{"compound": "Tl2CdGeBr6", "space_group": "R3", "method": "r2SCAN+rVV10", "distance to the next valence band [eV]": 0.81}
{"compound": "C10H10ClCrNO3", "space_group": "P-1", "method": "r2SCAN+rVV10", "distance to the next valence band [eV]": 0.03}